{"formula": "trigonal Ga2NP", "sg": "No. 156", "xc": "PBE", "volume [Å³/atom]": 16}
{"formula": "Co2Ni3Si10", "sg": "Immm", "case": "+2.25% shear strain between [100] and [001]", "xc": "PBE", "mean distance to the nearest neighbour [Å]": 2.319, "shortest distance from Ni to its first shell of neighbours [Å]": 2.336, "longest distance from Ni to its first shell of neighbours [Å]": 2.355}
{"formula": "hexagonal MnTe", "sg": "No. 194", "case": "strained +3.38% in shear between [0001] and [11-20]", "xc": "PBEsol", "theoretical band gap [eV]": 0.0, "experiment": "unstrained MnTe (hexagonal, P63/mmc): optical gap = 1.35 eV (80 K, optical absorption)"}
{"formula": "orthorhombic Cs2Sn2Cl3Br3", "sg": "No. 25", "xc": "r²SCAN", "lattice constant a [Å]": 5.703, "lattice constant b [Å]": 8.144, "lattice constant c [Å]": 8.116, "density [g/cm³]": 3.741, "mean distance to the nearest neighbour [Å]": 2.955, "shortest distance from Br to its first shell of neighbours [Å]": 2.787}